Computed values

- near-interfacial V_O defect with one H atom added, a-SiO₂ on a-InGaZnO₄, model #2, 3.4 Å into the amorphous InGaZnO4 from interface 2: HSE06 (remark: one site in one model; shallow levels aren't counted; the passivant doesn't stay bonded at the defect; includes a wider rearrangement of the stack; its depth differs with its charge) stable charge with the Fermi level at the VBM of amorphous InGaZnO4 3 e, stable charge with the Fermi level at the CBM of amorphous InGaZnO4 1 e
- β-Si₃N₄, Ti_Si, charge -1, spin 1/2, about Cs symmetry, nucleus: Si with 4 N at 1.73 to 1.74 Å, 4.58 Å from the atom with the most spin: HSE06 (remark: the isotropic part lacks core polarization) principal ²⁹Si hyperfine value (smallest in size) -5.82 MHz, principal ²⁹Si hyperfine value (middle in size) -5.98 MHz, principal ²⁹Si hyperfine value (largest in size) -7.37 MHz
- gaseous Al2Me6, name: trimethylaluminium dimer: r2SCAN-D4//ωB97X-D3(BJ) adiabatic ionization energy 8.18 eV
- clean Co(0001), reaction MoO2Cl2 → MoO2Cl* + Cl* (dissociative adsorption), 0.84 nm² cell: rev-vdW-DF2//r2SCAN+rVV10 (remark: not checked against measurements) adsorption energy before reaction (negative if bound) -2.22 eV, reaction energy (from the separated reactants to the product) -2.21 eV, reaction energy (from the separated reactants to the product, at the best site found) -2.70 eV